First-principles data

crystal & symmetry & method & result \\
\hline
RbTiSe$_{2}$S & P$\bar{1}$ & r2SCAN with spin–orbit coupling & spin-splitting energy ΔE (VB) 0.00 meV; valence-band spin-splitting coefficient α 0.00 eV Å; SOC-induced conduction-band spin splitting 0.00 meV; conduction-band spin-splitting coefficient α 0.00 eV Å \\
Na2CuAlAs2 & Ibam & r2SCAN with spin–orbit coupling & spin-splitting energy ΔE (VB) 0.00 meV; valence-band spin-splitting coefficient α 0.00 eV Å; SOC-induced conduction-band spin splitting 0.00 meV; conduction-band spin-splitting coefficient α 0.00 eV Å \\
cadmium diarsenide & P2$_{1}$/c & r2SCAN with spin–orbit coupling & spin-splitting energy ΔE (VB) 0.00 meV; valence-band spin-splitting coefficient α 0.00 eV Å; SOC-induced conduction-band spin splitting 0.00 meV; conduction-band spin-splitting coefficient α 0.00 eV Å \\
AcGaSe$_{3}$ & C2/m & r2SCAN with spin–orbit coupling & spin-splitting energy ΔE (VB) 0.00 meV; valence-band spin-splitting coefficient α 0.00 eV Å; SOC-induced conduction-band spin splitting 0.00 meV; conduction-band spin-splitting coefficient α 0.00 eV Å \\
SrHfF6 & P21/c & r2SCAN with spin–orbit coupling & spin-splitting energy ΔE (VB) 0.00 meV; valence-band spin-splitting coefficient α 0.00 eV Å; SOC-induced conduction-band spin splitting 0.00 meV; conduction-band spin-splitting coefficient α 0.00 eV Å \\
KAgPS$_{3}$ & C2/m & r2SCAN with spin–orbit coupling & spin-splitting energy ΔE (VB) 0.00 meV; valence-band spin-splitting coefficient α 0.00 eV Å; SOC-induced conduction-band spin splitting 0.00 meV; conduction-band spin-splitting coefficient α 0.00 eV Å \\
Li$_{3}$VSe$_{4}$ & P$\bar{4}$3m & r2SCAN with spin–orbit coupling & spin-splitting energy ΔE (VB) 0.00 meV; valence-band spin-splitting coefficient α 0.07 eV Å; SOC-induced conduction-band spin splitting 0.00 meV \\
Ba3Ga2SnO8 & P-3m1 & r2SCAN with spin–orbit coupling & spin-splitting energy ΔE (VB) 0.00 meV; valence-band spin-splitting coefficient α 0.00 eV Å; SOC-induced conduction-band spin splitting 0.00 meV; conduction-band spin-splitting coefficient α 0.00 eV Å \\
Ba$_{2}$Mg$_{3}$F$_{10}$ & C2/m & r2SCAN with spin–orbit coupling & spin-splitting energy ΔE (VB) 0.00 meV; valence-band spin-splitting coefficient α 0.00 eV Å; SOC-induced conduction-band spin splitting 0.00 meV; conduction-band spin-splitting coefficient α 0.00 eV Å \\
Cu3Mg2SbO6 & R-3c & r2SCAN with spin–orbit coupling & spin-splitting energy ΔE (VB) 0.00 meV; valence-band spin-splitting coefficient α 0.00 eV Å; SOC-induced conduction-band spin splitting 0.00 meV; conduction-band spin-splitting coefficient α 0.00 eV Å \\
C$_{24}$H$_{18}$N$_{6}$ & P$\bar{1}$ & r2SCAN with spin–orbit coupling & spin-splitting energy ΔE (VB) 0.00 meV; valence-band spin-splitting coefficient α 0.00 eV Å; SOC-induced conduction-band spin splitting 0.00 meV; conduction-band spin-splitting coefficient α 0.00 eV Å \\
Rb$_{2}$PbO$_{3}$ & Cmc2$_{1}$ & r2SCAN with spin–orbit coupling & spin-splitting energy ΔE (VB) 10 meV; SOC-induced conduction-band spin splitting 0.00 meV \\
BaAg$_{2}$GeSe$_{2}$S$_{2}$ & C2 & r2SCAN with spin–orbit coupling & spin-splitting energy ΔE (VB) 0.00 meV; SOC-induced conduction-band spin splitting 0.00 meV; conduction-band spin-splitting coefficient α 0.10 eV Å \\
RbSrZnBr$_{5}$ & C2/c & r2SCAN with spin–orbit coupling & spin-splitting energy ΔE (VB) 0.00 meV; valence-band spin-splitting coefficient α 0.00 eV Å; SOC-induced conduction-band spin splitting 0.00 meV; conduction-band spin-splitting coefficient α 0.00 eV Å \\
Rb$_{3}$Bi$_{2}$ScSe$_{6}$ & C2/m & r2SCAN with spin–orbit coupling & spin-splitting energy ΔE (VB) 0.00 meV; valence-band spin-splitting coefficient α 0.00 eV Å; SOC-induced conduction-band spin splitting 0.00 meV; conduction-band spin-splitting coefficient α 0.00 eV Å \\
Pb3O2(SO4) & Cmcm & r2SCAN with spin–orbit coupling & spin-splitting energy ΔE (VB) 0.00 meV; valence-band spin-splitting coefficient α 0.00 eV Å; SOC-induced conduction-band spin splitting 0.00 meV; conduction-band spin-splitting coefficient α 0.00 eV Å \\
rubidium hexafluorophosphate & R$\bar{3}$m & r2SCAN with spin–orbit coupling & spin-splitting energy ΔE (VB) 0.00 meV; valence-band spin-splitting coefficient α 0.00 eV Å; SOC-induced conduction-band spin splitting 0.00 meV; conduction-band spin-splitting coefficient α 0.00 eV Å \\
CH$_{5}$N$_{3}$ & P2$_{1}$2$_{1}$2$_{1}$ & r2SCAN with spin–orbit coupling & spin-splitting energy ΔE (VB) 0.00 meV; SOC-induced conduction-band spin splitting 0.00 meV \\
Fr$_{2}$NaLuBr$_{6}$ & Fm$\bar{3}$m & r2SCAN with spin–orbit coupling & spin-splitting energy ΔE (VB) 0.00 meV; valence-band spin-splitting coefficient α 0.00 eV Å; SOC-induced conduction-band spin splitting 0.00 meV; conduction-band spin-splitting coefficient α 0.00 eV Å \\
Ca$_{2}$O(SO$_{4}$) & C2/m & r2SCAN with spin–orbit coupling & spin-splitting energy ΔE (VB) 0.00 meV; valence-band spin-splitting coefficient α 0.00 eV Å; SOC-induced conduction-band spin splitting 0.00 meV; conduction-band spin-splitting coefficient α 0.00 eV Å \\
K$_{3}$(B$_{12}$H$_{12}$)Br & R$\bar{3}$m & r2SCAN with spin–orbit coupling & spin-splitting energy ΔE (VB) 0.00 meV; valence-band spin-splitting coefficient α 0.00 eV Å; SOC-induced conduction-band spin splitting 0.00 meV; conduction-band spin-splitting coefficient α 0.00 eV Å \\
C14H16N2O2S4 & P21/c & r2SCAN with spin–orbit coupling & spin-splitting energy ΔE (VB) 0.00 meV; valence-band spin-splitting coefficient α 0.00 eV Å; SOC-induced conduction-band spin splitting 0.00 meV; conduction-band spin-splitting coefficient α 0.00 eV Å \\
C11H8Br2 & P-1 & r2SCAN with spin–orbit coupling & spin-splitting energy ΔE (VB) 0.00 meV; valence-band spin-splitting coefficient α 0.00 eV Å; SOC-induced conduction-band spin splitting 0.00 meV; conduction-band spin-splitting coefficient α 0.00 eV Å \\
MgUB$_{2}$O$_{7}$ & Pbcm & r2SCAN with spin–orbit coupling & spin-splitting energy ΔE (VB) 0.00 meV; valence-band spin-splitting coefficient α 0.00 eV Å; SOC-induced conduction-band spin splitting 0.00 meV; conduction-band spin-splitting coefficient α 0.00 eV Å \\
Rb$_{6}$PbCl$_{8}$ & R$\bar{3}$ & r2SCAN with spin–orbit coupling & spin-splitting energy ΔE (VB) 0.00 meV; valence-band spin-splitting coefficient α 0.00 eV Å; SOC-induced conduction-band spin splitting 0.00 meV; conduction-band spin-splitting coefficient α 0.00 eV Å \\
C$_{6}$H$_{11}$BrN$_{2}$O & P$\bar{1}$ & r2SCAN with spin–orbit coupling & spin-splitting energy ΔE (VB) 0.00 meV; valence-band spin-splitting coefficient α 0.00 eV Å; SOC-induced conduction-band spin splitting 0.00 meV; conduction-band spin-splitting coefficient α 0.00 eV Å \\
LaIn2GaBr6 & R3 & r2SCAN with spin–orbit coupling & spin-splitting energy ΔE (VB) 0.00 meV; SOC-induced conduction-band spin splitting 9 meV; conduction-band spin-splitting coefficient α 0.08 eV Å \\
MgTe$_{3}$O$_{8}$ & C2/c & r2SCAN with spin–orbit coupling & spin-splitting energy ΔE (VB) 0.00 meV; valence-band spin-splitting coefficient α 0.00 eV Å; SOC-induced conduction-band spin splitting 0.00 meV; conduction-band spin-splitting coefficient α 0.00 eV Å \\
NaH$_{2}$PO$_{4}$·H$_{2}$O & Pna2$_{1}$ & r2SCAN with spin–orbit coupling & spin-splitting energy ΔE (VB) 1 meV; SOC-induced conduction-band spin splitting 0.00 meV \\
Ag2(NH3)4SO4 & P-421c & r2SCAN with spin–orbit coupling & spin-splitting energy ΔE (VB) 0.00 meV; SOC-induced conduction-band spin splitting 0.00 meV \\
Ac$_{2}$Te$_{2}$S & Cmc2$_{1}$ & r2SCAN with spin–orbit coupling & spin-splitting energy ΔE (VB) 10 meV; valence-band spin-splitting coefficient α 0.14 eV Å; SOC-induced conduction-band spin splitting 0.00 meV; conduction-band spin-splitting coefficient α 0.08 eV Å \\
calcium metaniobate & Pbam & r2SCAN with spin–orbit coupling & spin-splitting energy ΔE (VB) 0.00 meV; valence-band spin-splitting coefficient α 0.00 eV Å; SOC-induced conduction-band spin splitting 0.00 meV; conduction-band spin-splitting coefficient α 0.00 eV Å \\